Simulation summary

m-O2Zr, Pd_Zr defect, spin state with total moment 0 μB for defect charge -2 and 1 μB for defect charge -3
functional: DFT (r2SCAN)
remark: such values missed their lab check
lattice relaxation energy in charge state -2, starting from the relaxed structure of charge state -3: 1.13 eV
Huang-Rhys parameter for charge state -2, from the relaxed geometry of charge state -3: 20
effective phonon energy ħΩ in charge state -2, along the -2/-3 configuration coordinate: 52 meV
lattice relaxation energy in charge state -3, starting from the relaxed structure of charge state -2: 1.01 eV
Huang-Rhys parameter for charge state -3, from the relaxed geometry of charge state -2: 19
effective phonon energy ħΩ in charge state -3, along the -2/-3 configuration coordinate: 45 meV

beta-Ga2O3 (space group C2/m), N on O's site next to a vacancy of Ga, on the Ga site with 4 O neighbours at a mean 1.84 Å and the O site with 3 Ga neighbours at a mean 1.87 Å, net spin 0 μB at charge -2 and 1 μB at charge -3
functional: DD-r2SCAN
remark: one charge is never the lowest (negative U); a lower electronic state was found; the pair isn't bound at some charges; such values missed their lab check
lattice relaxation energy in charge state -2, starting from the relaxed structure of charge state -3: 2.25 eV

rhombohedral AlLaO3, V_O defect, spin state with total moment 0 μB for defect charge +2 and 1 μB for defect charge +1
functional: HISS
remark: such values missed their lab check
lattice relaxation energy in charge state +2, starting from the relaxed structure of charge state +1: 1.28 eV
Huang-Rhys parameter for charge state +2, from the relaxed geometry of charge state +1: 36
effective phonon energy ħΩ in charge state +2, along the +2/+1 configuration coordinate: 31 meV
lattice relaxation energy in charge state +1, starting from the relaxed structure of charge state +2: 1.32 eV
Huang-Rhys parameter for charge state +1, from the relaxed geometry of charge state +2: 36
effective phonon energy ħΩ in charge state +1, along the +2/+1 configuration coordinate: 32 meV

HfZrO4 (space group Pc), Rh on Hf's site, net spin 1 μB at charge 0 and 0 μB at charge -1
functional: HISS
remark: such values missed their lab check
lattice relaxation energy in charge state 0, starting from the relaxed structure of charge state -1: 0.96 eV
Huang-Rhys parameter for charge state 0, from the relaxed geometry of charge state -1: 18
effective phonon energy ħΩ in charge state 0, along the 0/-1 configuration coordinate: 45 meV
lattice relaxation energy in charge state -1, starting from the relaxed structure of charge state 0: 0.99 eV
Huang-Rhys parameter for charge state -1, from the relaxed geometry of charge state 0: 20
effective phonon energy ħΩ in charge state -1, along the 0/-1 configuration coordinate: 42 meV

diamond cubic Si, F_i–Pt_Si pair, μ_tot(q = +1) = 0 μB, μ_tot(q = 0) = 1 μB, q = 0 in a metastable atomic configuration
functional: DD-r2SCAN
remark: it has rearranged away from the named sites; such values missed their lab check
lattice relaxation energy in charge state +1, starting from the relaxed structure of charge state 0: 0.08 eV
Huang-Rhys parameter for charge state +1, from the relaxed geometry of charge state 0: 5.4
effective phonon energy ħΩ in charge state +1, along the +1/0 configuration coordinate: 15 meV
lattice relaxation energy in charge state 0, starting from the relaxed structure of charge state +1: 0.07 eV
Huang-Rhys parameter for charge state 0, from the relaxed geometry of charge state +1: 5.1
effective phonon energy ħΩ in charge state 0, along the +1/0 configuration coordinate: 14 meV

α-Al2O3 (space group R-3c), Te on O's site, net spin 0 μB at charge +6 and 1 μB at charge +5
functional: DFT (r2SCAN)
remark: it has rearranged away from the named sites; the same atoms are lower as another defect; an unsure charge correction; such values missed their lab check
lattice relaxation energy in charge state +6, starting from the relaxed structure of charge state +5: 1.33 eV
Huang-Rhys parameter for charge state +6, from the relaxed geometry of charge state +5: 35
effective phonon energy ħΩ in charge state +6, along the +6/+5 configuration coordinate: 30 meV
lattice relaxation energy in charge state +5, starting from the relaxed structure of charge state +6: 1.87 eV
Huang-Rhys parameter for charge state +5, from the relaxed geometry of charge state +6: 56
effective phonon energy ħΩ in charge state +5, along the +6/+5 configuration coordinate: 28 meV

cubic AsB, Pt_B defect
functional: hybrid DFT (HSE06)
remark: unreliable, as a larger cell changes the relaxation energy greatly
reorganisation energy λ for hole capture by a centre of charge -1: 0.14 eV
average phonon energy for hole capture in charge state -1: 47 meV

4H-SiC (space group P63mc), Sc on Si's site next to interstitial C, on the quasi-cubic site of Si, net spin 0 μB at charge -1 and 1 μB at charge -2
functional: hybrid DFT (HSE06)
remark: such values missed their lab check
lattice relaxation energy in charge state -1, starting from the relaxed structure of charge state -2: 0.48 eV
Huang-Rhys parameter for charge state -1, from the relaxed geometry of charge state -2: 8.4
effective phonon energy ħΩ in charge state -1, along the -1/-2 configuration coordinate: 52 meV
lattice relaxation energy in charge state -2, starting from the relaxed structure of charge state -1: 0.44 eV
Huang-Rhys parameter for charge state -2, from the relaxed geometry of charge state -1: 8.1
effective phonon energy ħΩ in charge state -2, along the -1/-2 configuration coordinate: 48 meV

alpha-quartz GeO2 (space group P3121), Mg on Ge's site, net spin 1 μB at charge +1 and 0 μB at charge 0
functional: DD-r2SCAN
remark: it has rearranged away from the named sites; the same atoms are lower as another defect; such values missed their lab check
lattice relaxation energy in charge state +1, starting from the relaxed structure of charge state 0: 1.45 eV
Huang-Rhys parameter for charge state +1, from the relaxed geometry of charge state 0: 38
effective phonon energy ħΩ in charge state +1, along the +1/0 configuration coordinate: 33 meV
lattice relaxation energy in charge state 0, starting from the relaxed structure of charge state +1: 1.56 eV
Huang-Rhys parameter for charge state 0, from the relaxed geometry of charge state +1: 37
effective phonon energy ħΩ in charge state 0, along the +1/0 configuration coordinate: 38 meV

hexagonal La2O3, N_O defect, μ_tot(q = +7) = 0 μB, μ_tot(q = +6) = 1 μB, q = +6 in a metastable atomic configuration
functional: DFT (r2SCAN)
remark: it has rearranged away from the named sites; one charge is never the lowest (negative U); an unsure charge correction; such values missed their lab check
lattice relaxation energy in charge state +7, starting from the relaxed structure of charge state +6: 1.07 eV
Huang-Rhys parameter for charge state +7, from the relaxed geometry of charge state +6: 55
effective phonon energy ħΩ in charge state +7, along the +7/+6 configuration coordinate: 15 meV
lattice relaxation energy in charge state +6, starting from the relaxed structure of charge state +7: 0.96 eV
Huang-Rhys parameter for charge state +6, from the relaxed geometry of charge state +7: 48
effective phonon energy ħΩ in charge state +6, along the +7/+6 configuration coordinate: 15 meV

zincblende InP, Ta_In defect, spin state with total moment 1 μB for defect charge +1 and 2 μB for defect charge 0
functional: HISS
remark: such values missed their lab check
lattice relaxation energy in charge state +1, starting from the relaxed structure of charge state 0: 0.14 eV
Huang-Rhys parameter for charge state +1, from the relaxed geometry of charge state 0: 6.1
effective phonon energy ħΩ in charge state +1, along the +1/0 configuration coordinate: 22 meV
lattice relaxation energy in charge state 0, starting from the relaxed structure of charge state +1: 0.14 eV
Huang-Rhys parameter for charge state 0, from the relaxed geometry of charge state +1: 5.9
effective phonon energy ħΩ in charge state 0, along the +1/0 configuration coordinate: 22 meV

cubic AsGa, V_As–Sn_Ga pair, μ_tot(q = +1) = 1 μB, μ_tot(q = 0) = 0 μB, q = +1 in a metastable atomic configuration
functional: DFT (r2SCAN)
remark: one charge is never the lowest (negative U); such values missed their lab check
lattice relaxation energy in charge state 0, starting from the relaxed structure of charge state +1: 0.56 eV